When a (11-1)-oriented surface of monoclinic DyNi2B2 [#15] (Dy-terminated, with Ni beneath) is calculated with r2SCAN meta-GGA, the electron work function is 2.76 eV.

We ran r2SCAN meta-GGA on the (110) surface of κ-Co3AlC [Pm-3m] (ending in 2 Co over CoAlC) and found that its electron work function is 4.24 eV.

When the La$_{3}$Pd$_{5}$Si(101) surface [Imma, No. 74] (terminated by Pd over La) is calculated with r2SCAN meta-GGA, the electron work function is 2.86 eV.

We ran r2SCAN meta-GGA on the AgTi$_{2}$(101) surface [I4/mmm, No. 139] (terminated by half a layer of Ag over Ti) and found that its electron work function is 3.85 eV.

When the CaGa$_{2}$Pt$_{3}$(10$\bar{1}$0) surface [P6/mmm, No. 191] (terminated by half a layer of CaPt over Ga) is calculated with r2SCAN meta-GGA, the electron work function is 3.37 eV.

When the N$_{4}$Nb$_{3}$Ti(111) surface [Pm$\bar{3}$m, No. 221] (terminated by half a layer of N over TiNb$_{3}$) is calculated with r2SCAN meta-GGA, the electron work function is 5.01 eV.

When the BNbS(0001) surface [R$\bar{3}$m, No. 166] (terminated by S over Nb) is calculated with r²SCAN+rVV10, the electron work function is 5.84 eV.

We ran r2SCAN meta-GGA on the (10-11) surface of Ta10Ga6C [P-31m] (ending in Ta over TaGa) and found that its electron work function is 3.92 eV.

When the (10-11) surface of LaPd5 [P6/mmm] (ending in LaPd2 over Pd) is calculated with r2SCAN meta-GGA, the electron work function is 3.82 eV.

When the HfSnTa(110) surface [I4/mmm, No. 139] (terminated by Ta over HfSn) is calculated with r2SCAN meta-GGA, the electron work function is 3.99 eV.

We ran r²SCAN+rVV10 on the I$_{6}$PdRb$_{2}$(100) surface [Fm$\bar{3}$m, No. 225] (terminated by half a layer of Rb over I) and found that its electron work function is 4.83 eV.

We ran r2SCAN meta-GGA on the CaCu5-type Co$_{5}$La(10$\bar{1}$1) surface (terminated by Co over LaCo$_{2}$) and found that its electron work function is 3.55 eV.

We ran r2SCAN meta-GGA on the (001) surface of Ho2Ni2In [Cmmm] (ending in Ni2In over 2 Ho) and found that its electron work function is 4.38 eV.

When the In$_{3}$N$_{2}$Y$_{9}$(10$\bar{1}$1) surface [P$\bar{3}$m1, No. 164] (terminated by Y$_{6}$N$_{2}$ over Y$_{3}$In$_{3}$) is calculated with r2SCAN meta-GGA, the electron work function is 3.23 eV.

When the BFe(001) surface [Cmcm, No. 63] (terminated by BFe over BFe) is calculated with r2SCAN meta-GGA, the electron work function is 4.83 eV. Experiment gives BFe (Pnma) a work function of 3.6 eV.

When the (101) surface of TiRuSi [Pnma] (ending in Si over Ti) is calculated with r2SCAN meta-GGA, the electron work function is 4.01 eV.

When the Ag$_{2}$MgY$_{4}$Zn(0001) surface [R$\bar{3}$m, No. 166] (terminated by Ag over Y) is calculated with r2SCAN meta-GGA, the electron work function is 3.13 eV.

We ran r2SCAN meta-GGA on the Pt$_{3}$Zr$_{5}$(10$\bar{1}$1) surface [P6$_{3}$/mcm, No. 193] (terminated by half a layer of ZrPt over Zr) and found that its electron work function is 3.66 eV.

We ran r2SCAN meta-GGA on the La$_{6}$Mg$_{23}$Sb(100) surface [Fm$\bar{3}$m, No. 225] (terminated by La$_{4}$Mg$_{3}$Sb over 4 Mg) and found that its electron work function is 3.18 eV.

When the As$_{2}$CuZr$_{6}$(11$\bar{2}$0) surface [P$\bar{6}$2m, No. 189] (terminated by 2 Zr over CuAs$_{2}$) is calculated with r2SCAN meta-GGA, the electron work function is 3.16 eV.

When the NTi$_{3}$Zn$_{3}$(111) surface [Fd$\bar{3}$m, No. 227] (terminated by 3 Zn (out of Zn$_{3}$N) over Zn) is calculated with r2SCAN meta-GGA, the electron work function is 4.31 eV.

When the BSi$_{3}$Tb$_{5}$(0001) surface [P6$_{3}$/mcm, No. 193] (terminated by half a layer of Tb$_{2}$B over Tb$_{3}$Si$_{3}$) is calculated with r2SCAN meta-GGA, the electron work function is 2.56 eV.

When the (10-11) surface of TaCo3 [R-3m] (ending in half a plane of Co over 2 Co and Co) is calculated with r2SCAN meta-GGA, the electron work function is 4.58 eV.

When the (110) surface of TmPdGa2 [Cmcm] (ending in 2 Ga over Pd) is calculated with r2SCAN meta-GGA, the electron work function is 4.58 eV.

When the hcp Sc(10$\bar{1}$0) surface (terminated by Sc over Sc) is calculated with r2SCAN meta-GGA, the electron work function is 3.50 eV. Experiment gives Sc (hcp, P63/mmc) a work function of 3.5 eV.

We ran r2SCAN meta-GGA on the Ni$_{4}$ZnZr(100) surface [F$\bar{4}$3m, No. 216] (terminated by Zn over 2 Ni) and found that its electron work function is 4.65 eV.

We ran r2SCAN meta-GGA on the SiVZr(101) surface [P4/nmm, No. 129] (terminated by half a layer of Zr over V) and found that its electron work function is 3.48 eV.

When the Ge$_{7}$Si$_{25}$(02$\bar{3}$) surface [P1, No. 1] (terminated by Ge$_{2}$Si$_{14}$ over Ge$_{5}$Si$_{11}$) is calculated with r2SCAN meta-GGA, the electron work function is 4.78 eV.

We ran r2SCAN meta-GGA on the LaMgZn$_{2}$(100) surface [Fm$\bar{3}$m, No. 225] (terminated by LaMg over 2 Zn) and found that its electron work function is 3.13 eV.

We ran r2SCAN meta-GGA on the GeLaSc(103) surface [I4/mmm, No. 139] (terminated by Sc over Ge) and found that its electron work function is 3.36 eV.

We ran r2SCAN meta-GGA on the Ba$_{4}$CaMg(101) surface [P4/mmm, No. 123] (terminated by Ba over Ba and Ba) and found that its electron work function is 2.40 eV.

We ran r2SCAN meta-GGA on the MgPdY(11$\bar{2}$0) surface [P$\bar{6}$2m, No. 189] (terminated by 2 Mg over 3 Pd) and found that its electron work function is 3.38 eV.